{"formula": "beta-silicon nitride", "case": "interstitial nitrogen (N_i), charge -2, spin 1/2, about C1 symmetry, nucleus: N with 3 Si at 1.76 to 1.83 Å, part of the defect and with the most spin", "xc": "DD-PBE0 on HSE06 geometries", "remark": "this charge is never the stable one", "isotropic part of the nitrogen-14 hyperfine tensor [MHz]": 17.6, "dipolar hyperfine coupling T of ¹⁴N (A∥ = A_iso + 2T) [MHz]": 29.4, "¹⁴N NQCC [MHz]": 2.94, "net unpaired spin inside the atomic Voronoi polyhedron [electrons]": 0.521}
{"formula": "gas-phase dissociation Hf(vinyl)Cl3⁺ → Hf(vinyl)Cl2 + Cl⁺", "xc": "ωB97M-V//ωB97X-D3(BJ)", "remark": "not checked against measurements", "dissociation energy (T = 0 K) [eV]": 8.79}
{"formula": "Nb5N6", "sg": "P63/mcm", "case": "r2SCAN structure", "xc": "GGA-PBEsol", "mean Fermi velocity vF [×10⁵ m/s]": 2.89}
{"formula": "underdense amorphous InGaZnO4 of density 5.53 g/cm³", "case": "O atom (bonded to 1 In, 1 Ga and 1 Zn; 3.24 Å from the defect) at an O vacancy (charge +2; the missing O was bonded to 2 In and 1 Ga; nearest metals In at 2.5 Å, Ga at 3.0 Å, In at 3.0 Å, Zn at 3.1 Å and In at 3.3 Å)", "xc": "r²SCAN", "remark": "such values missed their lab check; a learned potential made the glass", "¹⁷O quadrupole coupling constant (C_Q) [MHz]": 4.48, "electric field gradient asymmetry parameter": 0.45}
{"formula": "initially clean monoclinic HfO2(-111) with 1.5 O per nm² each replaced by 2 Cl", "case": "reaction O(surface) + 2 HCl(g) → 2 Cl(surface) + H2O(g), 1.31 nm² supercell", "xc": "RPBE//r2SCAN+rVV10", "remark": "not checked against measurements", "average reaction energy from zero to this coverage [eV]": -1.24, "incremental reaction energy, averaged from 0.8 per nm² up to this coverage [eV]": -1.14}
{"formula": "HBr on θ-TaN(0001) with a full NH layer in place of the next N layer", "case": "coverage 1.12 × 10¹⁴ cm⁻², molecular state", "xc": "r2SCAN+rVV10", "remark": "an idealized termination; at best metastable, as a reacted form is lower in r2SCAN+rVV10", "d_min(H···N) for Br-H···N hydrogen bonds donated by the adsorbate [Å]": 2.31, "largest-magnitude change in Br-H bond length on adsorption (signed) [Å]": 0.047}
{"formula": "oxygen vacancy in 1:3:6 amorphous In-Ga-Zn oxide (In:Ga:Zn cation ratio)", "case": "N = 154 atoms, sample 4", "xc": "HSE06 + transition-state theory with r2SCAN prefactors", "remark": "a learned potential made the glass; not checked against measurements; corrected for the glass's own relaxation", "activation energy of the defect diffusion coefficient, charge +2, 100–400 °C [eV]": 1.14, "base-10 logarithm of the diffusivity prefactor D0 in cm²/s in the +2 charge state, 100–400 °C": -1.1}
{"formula": "electron-induced cleavage of a free SiH2(CO) molecule into neutral SiH2, the CO⁺ fragment ion and 2 outgoing electrons", "xc": "B2GP-PLYP-D3(BJ)//ωB97X-D3(BJ)", "remark": "not checked against measurements", "thermochemical onset at 0 K [eV]": 15.07}
{"formula": "amorphous In-Zn oxide (In:Zn = 1:3)", "case": "O atom (bonded to 1 In and 3 Zn; 3.50 Å from the defect) at an O vacancy (charge 0; the missing O was bonded to 1 In and 3 Zn; nearest metals Zn at 1.7 Å, In at 1.9 Å, Zn at 2.1 Å, Zn at 2.4 Å and Zn at 3.2 Å)", "xc": "r²SCAN", "remark": "not checked against measurements; a learned potential made the glass; it may ionize in a larger cell; with the core hole its sign may differ", "O 1s BE shift (initial state only) vs. mean O BE of the defect-free film [eV]": -0.20, "initial-state oxygen 1s core-electron binding energy minus that of the same atom without the defect [eV]": -0.11}
{"formula": "clean (111) facet of Cu2O", "case": "ordered monolayer of the phosphonic acid C6H7O3P (R-PO(OH)2 → RPO3H* + H*, R = phenyl, H* on a surface anion), grafting density 3.23 molecules/nm², 1 per simulation cell", "xc": "rev-vdW-DF2", "remark": "this kind of calculation missed its lab check; such tilts were far too large; a non-stoichiometric surface may be more stable; includes a rearrangement of the surface", "chain tilt with respect to the substrate normal [°]": 38}
{"formula": "Sc-substituted wurtzite GaN (25% cation-site substitution)", "case": "(0001) growth plane, -1% biaxial strain, disorder represented by a single quasi-random Ga36Sc12N48 supercell", "xc": "r2SCAN+rVV10", "mass density ρ [g/cc]": 5.427, "effective polar phonon frequency perpendicular to c [1/cm]": 554, "effective frequency of polar phonons polarised along c [1/cm]": 499}
{"formula": "Ge (Fd-3m) with As on 0.781% of the Ge sites (3.4×10²⁰ cm⁻³)", "case": "periodic array of neutral dopants, at the undoped r2SCAN lattice, no spin-orbit coupling, conduction band edge taken at L", "xc": "TASK on r2SCAN geometries", "remark": "not checked against measurements", "dopant-induced shift of the lowest CBM sublevel [eV]": -0.286, "CB-edge spectral weight in the lowest split level [%]": 11, "doping-induced shift of the second-lowest level of the split conduction band edge [eV]": -0.068, "CB-edge spectral weight in the 2nd-lowest split level [%]": 10, "doping-induced shift of the third-lowest CBM sublevel [eV]": -0.025, "spectral weight of the third-lowest level into which the conduction band edge splits [%]": 74}
{"formula": "Si", "sg": "Fd-3m", "case": "interstitial Ru at the Lomer edge dislocation, Burgers vector 1/2⟨110⟩, line along ⟨110⟩, glide plane (001), core structure: 5/7 ring, one defect per 15.4 Å of line", "xc": "r²SCAN", "remark": "this method missed its lab check; the crystal between the cell's cores is strongly sheared", "binding energy to the dislocation (positive = attractive) at a Fermi level 0.21 eV above the VBM [eV]": 0.43, "binding energy to the dislocation (positive = attractive) at a Fermi level 0.54 eV above the VBM [eV]": 0.65}
{"formula": "amorphous Ga2O3", "case": "Ga atom (bonded to 4 O; 2.95 Å from the defect) at an O vacancy holding one H (charge -1; as H on metal; the missing O was bonded to 3 Ga; nearest metals Ga at 1.7 Å, Ga at 1.8 Å, Ga at 2.5 Å, Ga at 3.0 Å and Ga at 3.7 Å)", "xc": "r²SCAN", "remark": "not checked against measurements; a learned potential made the glass; metals trap two of the electrons, and in HSE06 such forms are almost never as stable as charge +1; without the cell's charged background, about 0.2 eV higher per unit of positive charge; with the core hole its sign may differ", "Ga 1s BE shift (initial state only) vs. mean Ga BE of the defect-free film [eV]": 0.01, "initial-state gallium 1s core-electron binding energy minus that of the same atom without the defect [eV]": 0.11}
{"formula": "2×1-reconstructed Si(001) with rebonded SB steps, otherwise H-terminated", "case": "reaction Si2H6(g) → SiH3* + SiH3* (dissociative adsorption) at two neighbouring rebonded atoms at a step's foot (bare Ge and bare Ge), 4.73 nm² supercell", "xc": "r2SCAN+rVV10", "remark": "not checked against measurements", "adsorption energy before reaction (negative if bound) [eV]": -0.44, "reaction energy ΔE, separated reactants → product [eV]": -2.35}
{"formula": "amorphous In-Ga-Zn-O (In:Ga:Zn = 2:1:1)", "case": "O atom (bonded to 3 In and 1 Ga; 3.44 Å from the defect) at an O vacancy (charge +2; the missing O was bonded to 2 Ga and 1 Zn; nearest metals Zn at 2.0 Å, Ga at 2.2 Å, Ga at 2.3 Å, Ga at 2.5 Å and Ga at 3.3 Å)", "xc": "HSE06 on r2SCAN geometries", "remark": "such values missed their lab check; a learned potential made the glass", "¹⁷O quadrupole coupling constant (C_Q) [MHz]": -1.63}
{"formula": "gaseous Zr(OtBu)2", "case": "name: bis(tert-butoxo)zirconium", "xc": "ωB97M-V//ωB97X-D3(BJ)", "remark": "spin-contaminated", "Zr(5s) character of the hole left by vertical ionisation [%]": 56, "Zr(4d) character of the hole left by vertical ionisation [%]": 37, "share of the vertical-ionization hole orbital not accounted for by the isolated atoms' occupied shells [%]": 5, "root-mean-square radius of the orbital emptied on vertical ionisation [Å]": 1.9}
{"formula": "wurtzite Al0.67Sc0.33N with As on 2.08% of the anion sites", "case": "stress-free, one quasi-random Al32Sc16N47As cell", "xc": "HSE", "longitudinal acoustic velocity along c (open circuit) [km s⁻¹]": 8.79}
{"formula": "reaction Mo(CH2CHCH2)(Cp)* → Mo(CH2CHCH2)* + (Cp)* on Mo(321)", "xc": "RPBE//rev-vdW-DF2", "remark": "this method puts whole depositions too far uphill", "reaction energy with each species adsorbed separately [eV]": -0.81}
{"formula": "gas-phase dissociation BMeCl → BCl + CH3", "xc": "CCSD(T)//ωB97X-D3(BJ)", "remark": "not checked against measurements", "BDE(0 K) [eV]": 2.60}
{"formula": "gaseous Cr(CO)3", "case": "name: tricarbonylchromium", "xc": "ωB97M-V//ωB97X-D3(BJ)", "remark": "a ground state's spin is unsure", "positive-ion energy change on relaxing from the neutral's geometry [eV]": -0.71, "anion relaxation energy (E_relaxed − E_neutral geometry) [eV]": -0.11}
{"formula": "cobalt monosilicide (CoSi)", "sg": "P213", "case": "titanium dopant on a cobalt site (Ti_Co)", "xc": "RPBE", "remark": "not checked against measurements; it's magnetic in only some functionals", "formation energy above that of the most favorable Ti site, at the Co-rich extreme where the formation energy of a native defect falls to zero [eV]": 3.18, "formation energy above that of the most favorable Ti site, at the Si-rich extreme where the formation energy of a native defect falls to zero [eV]": 0.00, "defect formation energy relative to the lowest-energy Ti site, with chemical potentials halfway between their extremes [eV]": 1.46}
{"formula": "EI fragmentation RuO + e⁻ → O⁺ + Ru + 2e⁻ in the gas phase", "xc": "PBE0-D3(BJ)//ωB97X-D3(BJ)", "remark": "not checked against measurements; an atom's spin-orbit lowering may be too small", "thermochemical onset at 0 K [eV]": 18.50}
{"formula": "S substituting for Al at the Σ5 (310)[001] symmetric tilt grain boundary in RuAl with the CsCl structure", "case": "solute replacing Al at 2.6 Å from the GB plane, coverage of 1 atom per 0.84 nm²", "xc": "r²SCAN", "remark": "not checked against measurements", "segregation energy E_seg (zero: solute substituting in bulk RuAl, negative: bound) [eV]": 0.28}